With rev-vdW-DF2, we obtain for the first-order saddle point for B diffusion into the ferromagnetic Ni(111) surface (B coverage 2.1 atoms/nm², between the most stable subsurface sites at depths of up to 2.15 Å and 2.15–4.3 Å) a vertical offset of B above the highest atoms of the clean substrate of -1.32 angstrom, a B–Ni NN distance of 1.90 angstrom, a net Bader charge of B of 0.09 e and a Δm of the slab of -2.2 μ_B. Calculations on interstitial B in the subsurface region of the Si-terminated MnP-type RhSi(011) surface (with b < a < c, B loading of 1.3 atoms/nm², energetically preferred site 2.15 to 4.3 Å deep) with rev-vdW-DF2 yield a vertical offset of B above the highest atoms of the clean substrate of -4.37 angstrom, a B–Si NN distance of 2.13 angstrom, a B–Rh NN distance of 2.15 angstrom and a net Bader charge of B of -0.30 e. Calculations on the TS geometry for migration of atomic boron into the RhAl(110) surface terminated by both Al and Rh (B coverage 1.3 atoms/nm², between the most stable surface site and the most stable subsurface site up to 2.15 Å deep) with rev-vdW-DF2 (remark: run without spin, though it may be magnetic) yield a vertical offset of B above the highest atoms of the clean substrate of 0.24 angstrom, a B–Rh NN distance of 2.00 angstrom, a B–Al NN distance of 2.01 angstrom and a net Bader charge of B of -0.93 e.